Simulation summary

With PBEsol, we obtain for Cu2GaAl2 (P3m1) a volume of 14.6 Å3/atom.